Calculated properties

We ran r2SCAN+D3(BJ) on Ta1 W5 (Cmmm, no. 65) (under uniaxial strain of -1.2% in the [001] direction) and found that its N(E) within ~0.2 eV of EF is 0.338 states/eV per atom, its E_strain is 2.647 meV/atom and its tension-positive uniaxial stress is -4.462 GPa.
When Al1 Ca1 Mg1 (P6̄2m, no. 189) is calculated with rSCAN (remark: doubtful), the N(E) within ~0.2 eV of EF is 0.513 states/eV per atom.
We ran optB86b-vdW on Ba2SrRuSe6 (I4/m) and found that its N(E) within ~0.2 eV of EF is 0.669 states/eV per atom, its spin polarization P close to the Fermi level is -26.32 % and its largest local magnetic moment (spin contribution) is 0.394 Bohr magnetons.
When WMoSi2 (Imm2) (on the lattice of WTiSi2) is calculated with HSE06, the N(E) within ~0.2 eV of EF is 0.587 states/eV per atom and the average electron speed at the Fermi level is 5.937 10⁵ m/s.
We ran LDA on In3 Nb1 V2 (C2/m, no. 12) and found that its N(E) within ~0.2 eV of EF is 0.826 states/eV per atom.
When Ru2 W1 Zn1 (Fm3̄m, no. 225) is calculated with vdW-DF3-opt1, the N(E) within ~0.2 eV of EF is 0.158 states/eV per atom and the average electron speed at the Fermi level is 5.126 10⁵ m/s.
When Ba1 Ca1 Fe1 (P2₁/m, no. 11) is calculated with PBEsol+SOC, the N(E) within ~0.2 eV of EF is 1.213 states/eV per atom, the largest local magnetic moment (spin contribution) is 2.425 Bohr magnetons and the highest atom-resolved orbital moment mL in absolute value is 0.096 Bohr magnetons.
When Al1 Ni6 Zr1 (P4/mmm, no. 123) is calculated with rMS-RPBEl, the N(E) within ~0.2 eV of EF is 0.713 states/eV per atom.
We ran r²SCAN on Ir2 Mn1 (Cmmm, no. 65) (under uniaxial strain of +1.2% in the [010] direction) and found that its N(E) within ~0.2 eV of EF is 0.936 states/eV per atom, its spin polarization P close to the Fermi level is 54.77 %, its largest local magnetic moment (spin contribution) is 3.479 Bohr magnetons and its E_strain is 1.899 meV/atom.
When Ni1 Ru1 Ti1 Zn1 (Pmmm, no. 47) is calculated with rSCAN, the N(E) within ~0.2 eV of EF is 0.235 states/eV per atom and the average electron speed at the Fermi level is 3.749 10⁵ m/s.
We ran PBEsol on C2 Hf3 N2 Nb1 (P6̄m2, no. 187) and found that its N(E) within ~0.2 eV of EF is 0.237 states/eV per atom, its GH is 163.7 GPa, its Young's modulus (Voigt–Reuss–Hill average) is 407.7 GPa, its elastic stiffness coefficient c11 is 515.3 GPa, its elastic stiffness coefficient c12 is 164.0 GPa and its elastic stiffness coefficient c13 is 113.7 GPa.
When Ca4 Hg1 Pd4 Zn1 (C2/m, no. 12) is calculated with r²SCAN, the N(E) within ~0.2 eV of EF is 0.404 states/eV per atom.
We ran WC on Al1 Hf2 O1 (P6₃/mmc, no. 194) and found that its N(E) within ~0.2 eV of EF is 0.527 states/eV per atom.
When Ti1 W3 (P4/mmm, no. 123) is calculated with r²SCAN, the N(E) within ~0.2 eV of EF is 0.890 states/eV per atom, the average electron speed at the Fermi level is 5.001 10⁵ m/s, the GH is 71.69 GPa, the Young's modulus (Voigt–Reuss–Hill average) is 196.9 GPa, the elastic stiffness coefficient c11 is 350.4 GPa and the elastic stiffness coefficient c12 is 211.2 GPa.
We ran BLYP on Fe2PtPd (Cmmm) and found that its N(E) within ~0.2 eV of EF is 0.752 states/eV per atom, its average electron speed at the Fermi level is 3.876 10⁵ m/s, its spin polarization P close to the Fermi level is -57.15 % and its largest local magnetic moment (spin contribution) is 2.958 Bohr magnetons.
We ran r²SCAN on Fe1 Mn2 Zn1 (P4/mmm, no. 123) (remark: doubtful: the cell isn't fully relaxed) and found that its N(E) within ~0.2 eV of EF is 0.696 states/eV per atom, its average electron speed at the Fermi level is 3.490 10⁵ m/s, its spin polarization P close to the Fermi level is -45.27 % and its largest local magnetic moment (spin contribution) is 3.436 Bohr magnetons.
When C2 N2 V1 W3 (R3̄m, no. 166) (at the lattice parameters of Ti₃VC₂N₂) is calculated with HISS, the N(E) within ~0.2 eV of EF is 0.477 states/eV per atom.
When SrRhGa (P4/nmm) (-0.75% biaxial strain in the (001) plane) is calculated with HSE06, the N(E) within ~0.2 eV of EF is 0.170 states/eV per atom, the E_strain is 1.273 meV/atom and the mean in-plane stress σ∥ (positive = tensile) is -0.894 GPa.
We ran WC on Lu2 P4 Sc1 Zr1 (P2/m, no. 10) and found that its N(E) within ~0.2 eV of EF is 0.223 states/eV per atom.
We ran LDA on Ir1 K1 S2 (R3̄m, no. 166) and found that its N(E) within ~0.2 eV of EF is 0.283 states/eV per atom and its average electron speed at the Fermi level is 2.260 10⁵ m/s.
We ran LDA on Al3 Ta2 (P4/m, no. 83) and found that its N(E) within ~0.2 eV of EF is 0.459 states/eV per atom.
We ran OFR2 on Zn2Si (Fm-3m) and found that its N(E) within ~0.2 eV of EF is 0.206 states/eV per atom and its average electron speed at the Fermi level is 10.03 10⁵ m/s.
When Cd1 Hf1 Ta1 (P4/nmm, no. 129) (at the lattice parameters of HfTaAg) is calculated with GAM, the N(E) within ~0.2 eV of EF is 0.699 states/eV per atom.
When Au1 Cu5 Ga2 (I4/mmm, no. 139) is calculated with WC, the N(E) within ~0.2 eV of EF is 0.309 states/eV per atom.